Calculated properties

Compound  Space group  System  Method  Result  measured
Bi4AsTe3SeBr  Cm  -  PBE+D3(BJ)  energy of formation -0.2 eV per atom  -
BaPd2As2  P4/mmm  K substituting for Ba, 25% K  r2SCAN  lattice constant a 4.369 Å; lattice constant c 5.764 Å; mean distance from the doped site to its 16 nearest neighbours 3.538 Å; change in volume per atom -1.109 %  -
anatase IrO2  I41/amd  -  PBEsol  lattice constant a 3.880 Å; lattice constant c 9.604 Å; density 10.30 g/cm³; mean distance to the nearest neighbour 1.977 Å; shortest distance between two atoms 1.977 Å  IrO2 (tetragonal, P42/mnm): density = 11.7 g/cm³ (298 K)
rhombohedral BeSiP₂  R3m  -  HSE06  theoretical band gap 0.9 eV  -